Simulation summary

crystal  case  functional  electron affinity (EA) [eV]
WMoS4  atomically thin sheet  DFT (LDA)  4.2
SnSO4  atomically thin sheet, biaxial strain ε_∥ = +1%  HSE06@PBE  3.1